crystal; space group; theory; volume per atom [Å^3/atom]
ordered MoS0.25Se1.75; Pm; PET-MAD-S 1.6+D3(BJ) (machine-learned potential); 20.4